Simulation summary

Compound & Space group & Functional & Mean atomic volume of the structure optimised with a machine-learned potential and not with DFT [Å³ per atom] & E_f (MLIP energy and geometry, not DFT-relaxed) [eV atom⁻¹] & MLIP energy above competing phases (MLIP-relaxed structure, no DFT relaxation) [meV atom⁻¹] \\
\hline
Li5TlB4 & P-3m1 & a learned potential, on a structure that the potential relaxed and DFT didn't & 13.18 & -0.050 & 203 \\